Formula, Symmetry, System, Functional, Surface energy [J/m²]
Al₂NiPd, "P4/mmm, no. 123", "(110)-oriented surface, no spin", r2SCAN, 1.55
GaIrLi₂, "F-43m, no. 216", (331)-oriented surface, r2SCAN, 1.14